Calculated properties

## CaInLa<sub>2</sub> in P4/mmm
PBEsol results
volume: 32.5 Å³ per atom

## Co<sub>2</sub>MoNb<sub>2</sub>Ta in Cmmm
SG4 results
density of states within about 0.2 eV of the Fermi level: 0.911 states/eV per atom
shear modulus (Hill average): 69.82 GPa
Young's modulus (Hill average): 190.1 GPa
Poisson's ratio (Hill average): 0.361
longitudinal speed of sound in a polycrystal: 5.406 km/s
transverse speed of sound in a polycrystal: 2.519 km/s